AMSET without the carriers' screening of phonons (r2SCAN's bands fitted to HSE06's, with spin-orbit coupling) run on cubic ordered Mg0.75Hg0.25Te in P-43m finished: relative contribution of polar optical phonons to hole scattering in the pure crystal at 900 K = 93 %, p-type power factor anisotropy at 900 K (AMSET, best-axis peak over worst-axis value at the same doping) = 1.0, maximum p-type power factor along the best axis at 900 K from AMSET = 9.2 μW/(cm K²), p-type conductivity at p = 10¹⁹ cm⁻³ and 900 K (AMSET) = 8 S/cm, AMSET carrier mobility at a p-type doping level of 10¹⁹ cm⁻³ and T = 900 K = 5 cm2/V·s
AMSET without the carriers' screening of phonons (r2SCAN's bands fitted to HSE06's, with spin-orbit coupling) run on triclinic Ba9Nb2O(CN2)N8 in P-1 finished: relative contribution of polar optical phonons to hole scattering in the pure crystal at 900 K = 82 %, p-type power factor anisotropy at 900 K (AMSET, best-axis peak over worst-axis value at the same doping) = 1.2, maximum p-type power factor along the best axis at 900 K from AMSET = 0.3 μW/(cm K²), p-type conductivity at p = 10¹⁹ cm⁻³ and 900 K (AMSET) = 0.00 S/cm, AMSET carrier mobility at a p-type doping level of 10¹⁹ cm⁻³ and T = 900 K = 0.0 cm2/V·s
AMSET without the carriers' screening of phonons (r2SCAN's bands fitted to HSE06's, with spin-orbit coupling) run on hexagonal Ba3(BO3)As in P6_3/mmc finished: relative contribution of polar optical phonons to hole scattering in the pure crystal at 900 K = 96 %, p-type power factor anisotropy at 900 K (AMSET, best-axis peak over worst-axis value at the same doping) = 16.0, maximum p-type power factor along the best axis at 900 K from AMSET = 13.3 μW/(cm K²), p-type conductivity at p = 10¹⁹ cm⁻³ and 900 K (AMSET) = 4 S/cm, AMSET carrier mobility at a p-type doping level of 10¹⁹ cm⁻³ and T = 900 K = 2 cm2/V·s
AMSET without the carriers' screening of phonons (r2SCAN's bands fitted to HSE06's, with spin-orbit coupling) run on Sr3As4 in Fdd2 finished: relative contribution of polar optical phonons to hole scattering in the pure crystal at 900 K = 95 %, p-type power factor anisotropy at 900 K (AMSET, best-axis peak over worst-axis value at the same doping) = 4.2, maximum p-type power factor along the best axis at 900 K from AMSET = 9.5 μW/(cm K²), p-type conductivity at p = 10¹⁹ cm⁻³ and 900 K (AMSET) = 4 S/cm, AMSET carrier mobility at a p-type doping level of 10¹⁹ cm⁻³ and T = 900 K = 2 cm2/V·s
AMSET without the carriers' screening of phonons (r2SCAN's bands fitted to HSE06's, with spin-orbit coupling) run on orthorhombic K2GeP2 in Ibam finished: relative contribution of polar optical phonons to hole scattering in the pure crystal at 900 K = 94 %, p-type power factor anisotropy at 900 K (AMSET, best-axis peak over worst-axis value at the same doping) = 19.2, maximum p-type power factor along the best axis at 900 K from AMSET = 8.8 μW/(cm K²), p-type conductivity at p = 10¹⁹ cm⁻³ and 900 K (AMSET) = 2 S/cm, AMSET carrier mobility at a p-type doping level of 10¹⁹ cm⁻³ and T = 900 K = 1 cm2/V·s
AMSET without the carriers' screening of phonons (r2SCAN's bands fitted to HSE06's, with spin-orbit coupling) run on monoclinic Mg6Se5S in C2/m finished: relative contribution of polar optical phonons to hole scattering in the pure crystal at 900 K = 94 %, p-type power factor anisotropy at 900 K (AMSET, best-axis peak over worst-axis value at the same doping) = 1.3, maximum p-type power factor along the best axis at 900 K from AMSET = 9.0 μW/(cm K²), p-type conductivity at p = 10¹⁹ cm⁻³ and 900 K (AMSET) = 4 S/cm, AMSET carrier mobility at a p-type doping level of 10¹⁹ cm⁻³ and T = 900 K = 3 cm2/V·s
AMSET without the carriers' screening of phonons (r2SCAN's bands fitted to HSE06's, with spin-orbit coupling) run on monoclinic Mg2CdSe3 in Cc finished: relative contribution of polar optical phonons to hole scattering in the pure crystal at 900 K = 92 %, p-type power factor anisotropy at 900 K (AMSET, best-axis peak over worst-axis value at the same doping) = 1.5, maximum p-type power factor along the best axis at 900 K from AMSET = 6.7 μW/(cm K²), p-type conductivity at p = 10¹⁹ cm⁻³ and 900 K (AMSET) = 4 S/cm, AMSET carrier mobility at a p-type doping level of 10¹⁹ cm⁻³ and T = 900 K = 2 cm2/V·s
AMSET without the carriers' screening of phonons (r2SCAN's bands fitted to HSE06's, with spin-orbit coupling) run on monoclinic RbBi4Se7 in C2/m finished: relative contribution of polar optical phonons to hole scattering in the pure crystal at 900 K = 93 %, p-type power factor anisotropy at 900 K (AMSET, best-axis peak over worst-axis value at the same doping) = 10.0, maximum p-type power factor along the best axis at 900 K from AMSET = 7.9 μW/(cm K²), p-type conductivity at p = 10¹⁹ cm⁻³ and 900 K (AMSET) = 1 S/cm, AMSET carrier mobility at a p-type doping level of 10¹⁹ cm⁻³ and T = 900 K = 1 cm2/V·s
AMSET without the carriers' screening of phonons (r2SCAN's bands fitted to HSE06's, with spin-orbit coupling) run on trigonal BaMg2Sb2 in P-3m1 finished: relative contribution of polar optical phonons to hole scattering in the pure crystal at 900 K = 95 %, p-type power factor anisotropy at 900 K (AMSET, best-axis peak over worst-axis value at the same doping) = 1.1, maximum p-type power factor along the best axis at 900 K from AMSET = 12.1 μW/(cm K²), p-type conductivity at p = 10¹⁹ cm⁻³ and 900 K (AMSET) = 27 S/cm, AMSET carrier mobility at a p-type doping level of 10¹⁹ cm⁻³ and T = 900 K = 17 cm2/V·s
AMSET without the carriers' screening of phonons (r2SCAN's bands fitted to HSE06's, with spin-orbit coupling) run on tetragonal LaAgOS in P4/nmm finished: relative contribution of polar optical phonons to hole scattering in the pure crystal at 900 K = 99 %, p-type power factor anisotropy at 900 K (AMSET, best-axis peak over worst-axis value at the same doping) = 4.5, maximum p-type power factor along the best axis at 900 K from AMSET = 5.9 μW/(cm K²), p-type conductivity at p = 10¹⁹ cm⁻³ and 900 K (AMSET) = 3 S/cm, AMSET carrier mobility at a p-type doping level of 10¹⁹ cm⁻³ and T = 900 K = 2 cm2/V·s
AMSET without the carriers' screening of phonons (r2SCAN's bands fitted to HSE06's, with spin-orbit coupling) run on Sb2Se3 in Pnma finished: relative contribution of polar optical phonons to hole scattering in the pure crystal at 900 K = 89 %, p-type power factor anisotropy at 900 K (AMSET, best-axis peak over worst-axis value at the same doping) = 5.0, maximum p-type power factor along the best axis at 900 K from AMSET = 13.1 μW/(cm K²), p-type conductivity at p = 10¹⁹ cm⁻³ and 900 K (AMSET) = 5 S/cm, AMSET carrier mobility at a p-type doping level of 10¹⁹ cm⁻³ and T = 900 K = 3 cm2/V·s
AMSET without the carriers' screening of phonons (r2SCAN's bands fitted to HSE06's, with spin-orbit coupling) run on monoclinic Ga4SnSe7 in Pc finished: relative contribution of polar optical phonons to hole scattering in the pure crystal at 900 K = 98 %, p-type power factor anisotropy at 900 K (AMSET, best-axis peak over worst-axis value at the same doping) = 2.4, maximum p-type power factor along the best axis at 900 K from AMSET = 2.0 μW/(cm K²), p-type conductivity at p = 10¹⁹ cm⁻³ and 900 K (AMSET) = 1 S/cm, AMSET carrier mobility at a p-type doping level of 10¹⁹ cm⁻³ and T = 900 K = 0.0 cm2/V·s
AMSET without the carriers' screening of phonons (r2SCAN's bands fitted to HSE06's, with spin-orbit coupling) run on monoclinic Sn2P2Se6 in P2_1/c finished: relative contribution of polar optical phonons to hole scattering in the pure crystal at 900 K = 95 %, p-type power factor anisotropy at 900 K (AMSET, best-axis peak over worst-axis value at the same doping) = 1.9, maximum p-type power factor along the best axis at 900 K from AMSET = 3.9 μW/(cm K²), p-type conductivity at p = 10¹⁹ cm⁻³ and 900 K (AMSET) = 3 S/cm, AMSET carrier mobility at a p-type doping level of 10¹⁹ cm⁻³ and T = 900 K = 2 cm2/V·s